Calculated properties

## ScZr2P (space group Cmcm), point defect Sb(P), 1-in-6 replacement
r2SCAN+SOC results
average DOS within approximately ±0.4 eV of the Fermi level: 0.822 states/eV per atom

## Mg5Pt3 (space group P-1)
PBEsol results
average DOS within approximately ±0.4 eV of the Fermi level: 0.350 states/eV per atom